Simulation summary

Bi<sub>2</sub>Sb<sub>2</sub>Sc<sub>5</sub>Te (space group C2/m, No. 12) was studied in GAM (remark: doubtful: it includes the strain energy of another functional's geometry), where its mixing energy relative to Sc<sub>5</sub>Bi<sub>4</sub>Te and Sc<sub>5</sub>Sb<sub>4</sub>Te in the I4/m structure equals 2.279 meV atom⁻¹.